Formula & Symmetry & Functional & Result \\
\hline
Ag$_{5}$AuZn$_{6}$ & Cmmm, No. 65 & DFT-r2SCAN & mean Bader basin volume (Ag) 17.7 Å³; mean Bader basin volume (Au) 20.8 Å³; mean Bader basin volume (Zn) 12.8 Å³ \\
Fe$_{3}$Rh$_{12}$Ir & P4/mmm, No. 123 & DFT-r2SCAN & nearest neighbours (Fe–Rh) 2.64 Å; nearest neighbours (Rh–Rh) 2.67 Å; nearest neighbours (Rh–Ir) 2.68 Å \\
Sr$_{6}$AsN$_{2}$I$_{3}$ & C2/m, No. 12 & r²SCAN+rVV10 & volume 29.4 Å³ per atom \\
PtCuAu$_{2}$ & P4/mmm, No. 123 & DFT-r2SCAN & mean Bader basin volume (Pt) 17.4 Å³; mean Bader basin volume (Cu) 10.9 Å³; mean Bader basin volume (Au) 16.9 Å³ \\